Computed values

monoclinic ordered CdSiAs0.5P1.5 (space group C2) by DFT (r2SCAN) → highest hole effective mass in any crystal direction 0.78 m0, separation ΔE between the top valence band and the next lower band at the hole band edge 0.27 eV, minimum energy spacing between the highest and second-highest valence bands near the band edge 0.22 eV, abs(Ev↑ − Ev↓) 0.00 eV